When a-InGaZnO (In:Ga:Zn = 10:1:1) with one O atom replaced by N (in place of an O atom that was bonded to Ga at 1.84 and 1.86 Å and Zn at 1.94 Å, Fermi level at the bottom of the conduction band, with 1/2 N2 and 1/2 O2 as references) is calculated with HSE06 (relaxed in HSE06) (remark: a learned potential made the glass; not checked against measurements, and a related check on crystals missed; one site in one model; includes a lasting rearrangement of the glass; the glass itself moved as HSE06 relaxed it), the formation energy in charge state 0 is 4.25 eV and the formation energy in charge state -1 is 4.21 eV.

When the gas-phase ion-pair formation e⁻ + Mo(OH)4 → Mo(OH)3⁺ + OH⁻ + e⁻ is calculated with ωB97M-V//ωB97X-D3(BJ) (remark: not checked against measurements; a ground state's spin is unsure), the thermochemical threshold at 0 K is 9.39 eV.

We ran DFT-r2SCAN on interstitial F in ZnInGaO4 (space group R3m) (remark: a lower state may be missing) and found that its unpaired-electron count n_unp at a net charge of 0 is 1 and its unpaired-electron count n_unp at a net charge of -1 is 0.0.

We ran ωB97M-V//ωB97X-D3(BJ) on gaseous Ti(tBu)Cl2 (name: (tert-butyl)dichlorotitanium) (remark: not checked against measurements) and found that its adiabatic electron affinity (anion optimises to a rearranged structure) is 1.53 eV.

When the reaction O-H* + MoO2Cl2 → O-MoO2Cl* + HCl at a full inhibitor layer of acetylacetone (enol) (bound by Hacac + OH* → C5H7O2* + H2O; 2.0 per nm²), less one molecule per cell, on amorphous TiO2 film surface with an areal OH density of 4.1/nm² (1.46 nm² of surface per supercell) is calculated with optB88-vdW//r2SCAN+rVV10 (remark: not checked against measurements; one patch of a glass that a learned potential made), the net reaction energy with reactants and products at infinite separation is -0.41 eV.

When a cubic AlN (110) slab model (rock salt, Fm-3m, 12 cation layers, no substrate) (bare surfaces) is calculated with r2SCAN+rVV10 (remark: not checked against measurements), the average bond length d_avg in cation layer 1 from the surface (mean of both sides of the slab) is 1.958 Å, the average bond length d_avg in cation layer 2 from the surface (mean of both sides of the slab) is 1.995 Å, the average bond length d_avg in cation layer 3 from the surface (mean of both sides of the slab) is 2.016 Å, the average bond length d_avg in cation layer 4 from the surface (mean of both sides of the slab) is 2.013 Å, the average bond length d_avg in cation layer 5 from the surface (mean of both sides of the slab) is 2.015 Å and the average bond length d_avg in cation layer 6 from the surface (mean of both sides of the slab) is 2.015 Å.

When AlCl3 on OH-terminated Si(111), all top-layer Si dangling bonds capped by OH (non-dissociative adsorption, θ = 0.87 nm⁻²) is calculated with r2SCAN+rVV10 (remark: not checked against measurements; an idealized termination; counts from the monomer, though the vapour can be largely dimers), the adsorption energy (negative if bound) is -1.93 eV.

When Ga substituting for Al at the 180° domain wall on (11-20) in wurtzite AlN (one defect of charge 0 per 107 Å² of armchair inversion boundary) is calculated with r2SCAN+rVV10, the d_min(Ga) at the lowest-energy domain-wall site is 1.94 Å, the Ga Bader charge at the energetically favored wall site is 1.66 e, the shortest bond length of Ga in the energetically favoured domain is 1.94 Å and the Bader atomic charge of Ga in the domain where it is most stable is 1.66 e.

We ran DFT-r2SCAN on an O vacancy near the interface of amorphous SiO2 on amorphous InGaZnO4 (model 2) (2.9 Å into the amorphous SiO2 from interface 1, at a site bonded to 2 Si) (remark: one site in one model; a metastable level in HSE06; the defect moves or rebonds away from this site; includes a wider rearrangement of the stack; not converged with the cell's size; the same calculation in HSE06 missed its lab check) and found that its trap energy ET − EV for the +2/+1 transition, with respect to the a-InGaZnO4 valence band is 1.41 eV.

When gaseous Sb(vinyl)3⁺ (doublet, rearranged, cation of: trivinylantimony) is calculated with ωB97X-D3(BJ), the q_Hirshfeld(Sb) is 0.50 e and the unpaired spin population on antimony from Hirshfeld analysis is 0.52.

When the gas-phase abstraction SiH2I2 + SiH3 → SiH2I + SiH3I is calculated with r2SCAN-D4//ωB97X-D3(BJ) (remark: the same calculation in ωB97M-V missed its lab check on activation energies), the Δ‡H at 298 K (doublet PES, referenced to separated reactants) is 12.4 kJ mol⁻¹.

When HfI4 adsorbed on a full inhibitor layer of acetic acid (bound by AcOH → C2H3O2* + ½ H2; 7.4 per nm²) on clean (110) facet of W (1.48 nm² supercell, gas pressure 10 Pa) is calculated with transition-state theory on rev-vdW-DF2//r2SCAN+rVV10 (remark: not checked against measurements; with estimated vibrations), the log10 of the equilibrium fractional coverage by the intact molecule at 250 °C, ignoring reactions is -10.7.

We ran HSE06 on r2SCAN geometries on β-Ga2O3 (C2/m) with H on 2.78% of the O sites (1.6×10²¹ cm⁻³) (periodic array of neutral dopants, site beside 3 Ga (1 of them tetrahedral), at the undoped r2SCAN lattice, site symmetry m, no spin-orbit coupling) (remark: not checked against measurements) and found that its theoretical host bandgap before doping is 4.149 eV.

We ran CCSD(T)//ωB97X-D3(BJ) on gaseous NbOF3 (name: trifluorooxoniobium) (remark: not checked against measurements) and found that its vertical ionization potential is 13.42 eV, its ionization energy (adiabatic) is 12.42 eV, its EA_v is -0.06 eV, its adiabatic electron affinity is 1.10 eV and its vertical photodetachment energy of the anion is 2.05 eV.

We ran transition-state theory on RPBE//r2SCAN+rVV10 on the reaction O-AlMe2* + O3 → O-AlMe(CH2-OOOH)* (oxidant's insertion; following O-H* + AlMe3 → O-AlMe2* + CH4; the grafted Al is bonded to one O and one OH of the surface) on hydroxylated α-Al2O3(0001) with 15.3 bridging OH/nm² (slab model with a 1.37 nm² lateral cell) (remark: not checked against measurements; a higher saddle may lie on the way; an electron probably moves on adsorption; its electronic state is in doubt; one determinant describes ozone poorly; the surface has already gained unpaired spins) and found that its base-10 logarithm of the rate constant (s⁻¹) at 100 °C, with the adsorbed state as the initial state is 2.7, its base-10 logarithm of the rate constant (s⁻¹) at 200 °C, with the adsorbed state as the initial state is 4.8, its base-10 logarithm of the rate constant (s⁻¹) at 300 °C, with the adsorbed state as the initial state is 6.1 and its base-10 logarithm of the rate constant (s⁻¹) at 400 °C, with the adsorbed state as the initial state is 7.1.

When the prism-plane stacking fault with (11-20) fault plane in silicon carbide (space group #186) (displacement vector 1/2[1-101]) is calculated with DFT-r2SCAN (remark: not checked against measurements), the planar fault energy is 1430 mJ/m².

We ran ωB97M-V/SMD//B3LYP-D4 with 12 explicit outer waters and a learned potential's vibrations on the aqueous conversion of [In(C2H4N4)(OH)(H2O)4]²⁺ (octahedral, singlet, ligand bound by 1 ring N, protonated at ring N) to [In(C2H4N4)(OH)(H2O)5]²⁺ (pentagonal bipyramidal, singlet, ligand bound by 1 ring N, protonated at ring N) (balanced by liquid water; ligand, in any protonation state: 3-amino-1,2,4-triazole) (remark: not checked against measurements; unsure by about 10 kJ/mol) and found that its ΔG° at 25 °C is 34.0 kJ mol⁻¹.

We ran HSE06 on r2SCAN geometries on an O atom (bonded to 1 In and 3 Zn; to 3 Zn without the defect; 2.53 Å from the defect) at interstitial H (charge -1; as H on metal; nearest metals Zn at 1.6 Å, Zn at 1.9 Å, Zn at 2.6 Å, Zn at 2.8 Å and Zn at 2.9 Å) in amorphous multicomponent oxide with In, Ga and Zn cations in a mole ratio of 1:1:4 (remark: such values missed their lab check; a learned potential made the glass; usually not the lowest form at this charge; includes a lasting rearrangement of the glass) and found that its oxygen-17 quadrupolar coupling C_Q is -3.12 MHz.

We ran r2SCAN + one-dimensional multiphonon theory with HSE06 coupling on Rh substituting for Zr (Rh_Zr) in m-zirconia (μ_tot(q = -1) = 0 μB, μ_tot(q = -2) = 1 μB) (remark: one charge is never the lowest (negative U); the carrier changes its orbital on the way; the host also self-traps holes; other routes probably dominate; such values missed their lab check badly, and real capture can be far faster) and found that its σp(T = 300 K) for direct multiphonon capture of a hole at a defect of charge -2 is 3.4e-24 cm².

When Al(CH3)2Cp adsorbed on Al/Sc-terminated Al3Sc(111) is calculated with rev-vdW-DF2 (remark: this method missed its lab check), the formation energy (against Al(CH3)2Cp(g)) is -1.38 eV and the energy of formation from Al(s), CH4(g) and H2(g) is 5.67 eV.

We ran TASK on r2SCAN geometries on Si3Ge (P-4m2) doped with bismuth to 2.5×10²⁰ cm⁻³ (2.08% of the germanium sites) (neutral dopants arranged periodically in an ordered alloy, fixed undoped r2SCAN cell, without spin-orbit interaction) (remark: the same calculation in HSE06 missed its lab check) and found that its electron optical mass parallel to c for the rigid-band host at equal carrier concentration is 0.321 m_0 and its optical effective mass normal to c of the undoped host at the same electron density in the rigid-band approximation is 0.557 m_0.

We ran rev-vdW-DF2 on the CoH(PF3)4* fragmentation step giving CoH(PF3)3* + PF3* on a CoAl(110) slab with an Al/Co mixed termination (remark: this method missed its lab check; only an estimate, as no saddle converged; a reactant or product has no intact minimum; further bonds break past the saddle) and found that its forward activation barrier from the adsorbed reactant is 1.19 eV and its ETS − E(gas-phase reactant) is 0.65 eV.

We ran DFT-r2SCAN on sigma-5 (210)[001] symmetric tilt grain boundary in fcc Cu with Ru impurity (replacing copper 2.6 Å from the grain-boundary plane, one solute atom for every 0.86 nm²) (remark: this method missed its lab check) and found that its E_seg relative to a substitutional site in bulk Cu (negative if bound) is 0.06 eV.

When the gas-phase reaction ZnMeI → ZnMe + I is calculated with r2SCAN-D4//PBE0-D3(BJ), the BDE_298 is 331.3 kJ mol⁻¹.